## Si₀.₅Ge₀.₅(100)-2×1 surface with one chlorine atom bonded to each end of every dimer, reaction Cl* + Si2H6 → SiH3* + SiH3Cl, 1.22 nm² cell
rev-vdW-DF2//r2SCAN+rVV10 results
remark: r2SCAN+rVV10 missed its lab check on barriers; one random arrangement of the alloy
transition-state energy (relative to the separated reactants): 1.40 eV

## amorphous InGaO_x (In/Ga = 2/1), O atom (bonded to 3 In and 1 Ga at 1.88 to 2.26 Å), defect-free, quenched sample 2
LAK on r2SCAN geometries results
remark: such values missed their lab check; a learned potential made the glass
quadrupole coupling C_Q of ¹⁷O: -1.85 MHz

## bare rutile TiO2(110), ordered monolayer of the thiol C8H18S (R-SH → RS* + H*, R = octyl, H* on a surface anion), 5.23 molecules per nm², 2 per cell
r2SCAN+rVV10 on rev-vdW-DF2 geometries results
remark: not checked against measurements; sensitive to the slab's thickness; not every molecule is bonded to the surface; protons moved, so the layer isn't quite the equation's product
reaction energy per molecule (from the uncoated surface and the gas, negative if favourable): -1.27 eV

## gaseous WOI2, name: diiodooxotungsten
ωB97M-V//ωB97X-D3(BJ) results
remark: not checked against measurements; probably a little low, as the bonds to iodine come out too short
vertical electron affinity: 2.09 eV
anion vertical detachment energy: 2.20 eV

## Mo(110), with half a layer of O in threefold hollows (2×1), C atom (bonded to 3 H and N; C-N 1.45 Å) of intact adsorbed HfCp(NMe2)3, coverage 0.89 per nm²
RPBE ΔSCF on r2SCAN+rVV10 geometries results
remark: its lab check passed, but had no case like this; at best metastable, as a reacted form is lower; the hole is probably overscreened in this small cell
core-level C 1s binding energy (from the Fermi level, calibrated to one measured line): 285.16 eV

## anatase TiO2 with 2 In for Ti and 1 O vacancy in 8 formula units, lowest arrangement found, stress-free, space group P1, the ideal anatase cell's axes a ≤ b
r2SCAN+rVV10 results
remark: this method missed its lab check; the anatase cell is probably only metastable; the anatase cell is partly reconstructed
soft-mode frequency along a: 231 cm-1
soft-mode frequency along b: 127 cm-1
soft-mode frequency along c: 231 cm-1
soft-mode share of the ionic permittivity along a: 0.10
soft-mode share of the ionic permittivity along b: 0.20
soft-mode share of the ionic permittivity along c: 0.10

## methylated amorphous SiO2 (a model of SiOCH), with 2.8 Si-CH3 and 1.4 OH per nm², reaction AsH3 → AsH2* + H* (with the H going to the surface's O, opening one of the surface's Si-O bonds), 1.45 nm² cell, gas at 10 Pa
transition-state theory on optB88-vdW//r2SCAN+rVV10 results
remark: r2SCAN+rVV10 missed its lab check on sticking probabilities; a lower path may exist; one patch of a glass that a learned potential made; the slab may have a lower form; with estimated vibrations
log10 of the rate constant of the reaction from the adsorbed state in s⁻¹ (250 °C): -14.7

## hexagonal lanthanum oxide (P3̄m1, no. 164), lanthanum vacancy next to a fluorine-on-oxygen substitution (V_La–F_O), charge -2, on the O site with 4 La at 2.37 to 2.45 Å
r2SCAN meta-GGA results
remark: such values missed their lab check, which had only other elements
initial-state La 3d binding-energy shift from the perfect crystal (mean over 2 atoms 3.1 Å from the defect's centre, the lower in value of 2 sorts there): -0.10 eV
initial-state La 3d binding-energy shift from the perfect crystal (one atom 3.1 Å from the defect's centre, the higher in value of 2 sorts there): -0.02 eV
initial-state La 3d binding-energy shift from the perfect crystal (one atom 3.5 Å from the defect's centre): -0.07 eV
initial-state La 3d binding-energy shift from the perfect crystal (one atom 4.5 Å from the defect's centre): 0.00 eV
initial-state La 3d binding-energy shift from the perfect crystal (mean over 2 atoms 5.3 Å from the defect's centre): -0.46 eV

## the reaction TiI4* + SiCl3* → TiI3* + SiCl3I* on Si-terminated C49-TiSi2(021) (axes a < c < b)
harmonic transition-state theory on r2SCAN+rVV10//rev-vdW-DF2 results
remark: the same calculation in rev-vdW-DF2 missed its lab check on barriers; close to its periodic image, so may depend on the cell's size; further bonds break past the saddle
log10 of the backward rate constant in s⁻¹ (300 °C, per site at unit coverages): 11.2

## tetragonal (P42/nmc) ZrO2 with La on 12.5% of the cation sites and compensating vacancies on 3.12% of the O sites, with the dopants filling adjacent cation planes in turn, normal to the polar phase's c axis, stress-free, Zr28La4O62 cell
r2SCAN+rVV10 results
remark: the tetragonal cell is distorted, and is tetragonal only on average
effective coordination number of La: 7.3
mean bond length of La: 2.437 Å
effective coordination number of Zr: 6.6
mean bond length of Zr: 2.150 Å
effective coordination number of O: 3.3
mean bond length of O: 2.165 Å

## Cl-covered Pd(110) at a coverage of 2.3 Cl atoms/nm², starting from the clean surface, removal of one surface atom as Pd(g), 0.86 nm² cell
r2SCAN+rVV10 results
remark: not checked against measurements; an upper bound; its electronic state is in doubt; r2SCAN+rVV10's magnetism here may be an artefact
removal energy (at the easiest site found, with any ligands taken from the surface): 4.76 eV

## gaseous AlCp⁺, doublet, cation of: (cyclopentadienyl)aluminium
ωB97X-D3(BJ) results
Al-C distance (center to ligand): 2.142 Å